DFT results

## AuRh$_3$Y$_4$ [P4/mmm]
DFT (r2SCAN) results
N(E$_F$) including spin-orbit coupling: 0.50 per eV per atom

## Zn$_2$Au$_8$Ti [C2/m]
DFT (r2SCAN) results
N(E$_F$) including spin-orbit coupling: 0.40 per eV per atom

## Sn$_2$CaSb [P4/mmm]
r2SCAN+rVV10 results
N(E$_F$) including spin-orbit coupling: 0.50 per eV per atom

## Zn$_2$Pt$_2$Ni$_5$ [P$\bar{1}$]
DFT (r2SCAN) results
N(E$_F$) including spin-orbit coupling: 0.80 per eV per atom
SOC-corrected cohesive energy: 4.19 eV per atom

## PtSn [Pnma]
DFT (r2SCAN) results
N(E$_F$) including spin-orbit coupling: 0.23 per eV per atom

## SnIn$_2$Ca$_5$ [I4/mcm]
DFT (r2SCAN) results
N(E$_F$) including spin-orbit coupling: 0.65 per eV per atom

## SnPdNiLaSb [P4/nmm]
DFT (r2SCAN) results
N(E$_F$) including spin-orbit coupling: 0.40 per eV per atom

## Hf$_2$ScP$_3$ [Pnma]
DFT (r2SCAN) results
N(E$_F$) including spin-orbit coupling: 0.36 per eV per atom
SOC-corrected cohesive energy: 5.87 eV per atom

## AuCu$_6$Pt [P4/mmm]
DFT (r2SCAN) results
N(E$_F$) including spin-orbit coupling: 0.23 per eV per atom

## PaYNa$_2$S$_4$ [P2/m]
DFT (r2SCAN) results
N(E$_F$) including spin-orbit coupling: 0.31 per eV per atom

## InZnPtPd [F$\bar{4}$3m]
DFT (r2SCAN) results
N(E$_F$) including spin-orbit coupling: 0.36 per eV per atom

## Ag6Au5Zn [C2/m]
DFT (r2SCAN) results
N(E$_F$) including spin-orbit coupling: 0.28 per eV per atom